{"compound": "InAg2Sb", "space_group": "No. 51", "method": "PBEsol", "remark": "doubtful: it includes the strain energy of another functional's geometry", "formation energy [eV/atom]": 0.0}
{"compound": "Sn5C", "space_group": "P3m1", "method": "SCAN", "density of states within about 0.2 eV of the Fermi level [states/eV per atom]": 0.269}
{"compound": "wurtzite SiC", "system": "wurtzite starting geometry", "method": "SCAN", "computed smallest direct gap [eV]": 4.460, "experiment": "SiC (3C, F-43m): smallest direct gap 6.0 eV (298 K)"}
{"compound": "GaInS2", "space_group": "No. 156", "method": "r2SCAN+D3(BJ)", "hole mass (harmonic mean over directions) [m_e]": 0.520}